Formula; Symmetry; Functional; Net moment [μB/atom]
Y12ScC7; No. 148; DFT (r2SCAN); 0.07
AgBi6O4(PO4)4; P-1; DFT (r2SCAN); 0.03
Ba3Yb2MoO9; P-3m1; DFT (r2SCAN); 0.00
Na3YbBr6; No. 5; r²SCAN+rVV10; 0.00
CsK2CrF6; No. 14; r²SCAN+U; 0.30
Y5Fe2Se2; No. 63; DFT (r2SCAN); 0.00
BaLaSb; No. 139; r²SCAN+rVV10; 0.26
NbVPt14; P4/mmm; DFT (r2SCAN); 0.00
RbCeCuSe3; No. 63; r²SCAN+rVV10; 0.00
MnPt6In; No. 225; DFT (r2SCAN); 0.00
YCrWO6; No. 163; r²SCAN+U; 0.33
Ca3NiAg; P21/m; DFT (r2SCAN); 0.00
KVHBP2O9; P-1; r²SCAN+U; 0.13
Pd3CrO6; No. 65; DFT (r2SCAN); 0.00
Sr2CaSn2; No. 127; DFT (r2SCAN); 0.11
Eu5Si3O12F; No. 2; DFT (r2SCAN); 1.52
GdWN3; No. 11; DFT (r2SCAN); 0.00
Rb2RuBr4Cl2; No. 12; r²SCAN+rVV10; 0.00
HfMnSi2; No. 71; DFT (r2SCAN); 0.00
Tl3YbS3; No. 11; r²SCAN+rVV10; 0.00
Cs2PuO2Br4; No. 12; r²SCAN+rVV10; 0.22
CrBrCl2; No. 12; r²SCAN+U+rVV10; 0.75
Ba4GdCo3O12; No. 8; r²SCAN+U; 0.35
Na2RhH2F8; No. 12; DFT (r2SCAN); 0.08